DFT results

Crystal & Space group & Case & Theory & Remark & Result \\
\hline
clean GaP(001)-2×4 with mixed dimers & - & reaction SiH4(g) → SiH3* + H* (dissociative adsorption; SiH3 goes to the P atom and H to the Ga atom) at the two atoms of one dimer (bare Ga and bare P), 2.36 nm² cell & transition-state theory on ωB97M-V//r²SCAN+rVV10 & r2SCAN+rVV10 missed its lab check on barriers & log10(rate/s⁻¹) per free site from the gas at 1 Torr, 400 °C -1.7; log10(rate/s⁻¹) per free site from the gas at 1 Torr, 550 °C -0.8; log10(rate/s⁻¹) per free site from the gas at 1 Torr, 700 °C -0.2; log10(k/s⁻¹) from the adsorbed state at 400 °C 5.9 \\
cubic CdMg$_3$Te$_4$ & No. 215 & substitutional manganese on the cadmium site, an ordered alloy & r²SCAN+rVV10 & - & r$_{min}$(Mn–Te), charge state q = 0 2.75 Å; manganese displacement from the lattice site in the 0 charge state 0.00 Å \\
the reaction NH3* → NH2* + H* on Mo(110) & - & - & r²SCAN+rVV10//rev-vdW-DF2 & the same calculation in rev-vdW-DF2 missed its lab check & E$_a$ from the adsorbed reactant 0.78 eV; E$_{TS}$ − E(gas-phase reactant) -0.44 eV \\
neutral complex [ReO$_2$F$_3$(H$_2$O)] in water & - & distorted octahedral, singlet & ωB97M-V/SMD//B3LYP-D4 with no outer waters & - & minimum Re–F Wiberg bond order 0.50; maximum Re–F Wiberg bond index 0.62; smallest Re–O Wiberg index among the oxo groups 1.74; highest Wiberg bond index between rhenium and an oxo oxygen 1.79; Wiberg bond order between Re and coordinated water 0.23 \\